First-principles data

When CaY$_2$Cu (P4/mmm) is calculated with HSE (remark: doubtful: it includes the strain energy of another functional's geometry), the formation energy is -0.07 eV/atom.

We ran PET-OMat-S (machine-learned potential) on HfMo$_5$ (P4/mmm) and found that its formation energy is -0.05 eV/atom.

When ordered Ge$_{0.5}$Si$_{0.5}$NbSb (P$\bar{4}$m2) is calculated with optB86b-vdW, the formation energy is -0.40 eV/atom.

When WZn (P2$_1$/m) is calculated with PET-MAD-S 1.6 (machine-learned potential), the formation energy is 0.18 eV/atom.

We ran MACE-MPA-0 (machine-learned potential) on Cu$_2$ZnSnSe$_2$S$_2$ (Cmm2) and found that its formation energy is -0.43 eV/atom.

We ran BEEF-vdW on ZnGeAsSb (Cc) (remark: doubtful: it includes the strain energy of another functional's geometry) and found that its formation energy is -0.06 eV/atom.

We ran DFT-LDA on V$_2$Al (Cmcm) and found that its formation energy is -0.16 eV/atom.

When Li$_3$Ga (Fm$\bar{3}$m) is calculated with r²SCAN, the formation energy is -0.22 eV/atom.

When Sr2HfAlO6 (Fm-3m) is calculated with r²SCAN, the formation energy is -3.24 eV/atom.

We ran GGA-PBEsol on Al$_4$NAs$_2$Bi (I$\bar{4}$) and found that its formation energy is -0.34 eV/atom.

When Na$_2$AcYTeS$_3$ (Pm) is calculated with HSE (remark: doubtful: it includes the strain energy of another functional's geometry), the formation energy is -1.88 eV/atom.

When Cu$_3$SbTe$_2$S$_2$ (Cmm2) is calculated with HSE, the formation energy is -0.19 eV/atom.

When TlHSe (P$\bar{1}$) is calculated with PET-MAD-S 1.6+D3(BJ) (machine-learned potential), the formation energy is -0.13 eV/atom.

We ran SCAN on MgHf2C (P63/mmc) and found that its formation energy is -0.55 eV/atom.

When Ca$_4$PAsO (I4mm) is calculated with GGA-PBEsol, the formation energy is -1.75 eV/atom.

When In$_4$NAs$_2$Bi (I$\bar{4}$) is calculated with HSE, the formation energy is -0.03 eV/atom.